aqueous equilibrium [Zr(OH)2(H2O)6]²⁺ + NO3⁻ + H⁺ ⇌ [Zr(NO3)(OH)(H2O)5]²⁺ + 2 H2O, ligand, in any protonation state: nitrate
functional: ωB97M-V/SMD//B3LYP-D4 with no outer waters and a literature proton hydration energy
remark: not checked against measurements, and ωB97M-V/SMD's mean absolute error on binding constants is 8.1 log units
log10 equilibrium constant (25 °C): 1.6
ΔG° of reaction at 25 °C: -9.1 kJ/mol